Computed values

Crystal, System, Functional, Remark, "Dopant or impurity segregation energy, bulk Si substitutional site as zero (negative if trapped) [eV]"
Au substituting for Si at the Σ5 (210)[001] symmetric tilt grain boundary in diamond-cubic Si, "substituting for Si 1.9 Å from the boundary plane, charge 0, one solute atom per 0.99 nm²", r²SCAN, not checked against measurements, -0.06